Computed values

orthorhombic CoNiGeSi [Pmc2_1], under biaxial strain of -1.5% in the (100) plane / GGA-PBE / density of states within about 0.2 eV of the Fermi energy: 0.316 states/eV per atom / E_strain: 1.625 meV/atom / average in-plane normal stress (+ tensile, − compressive): -1.488 GPa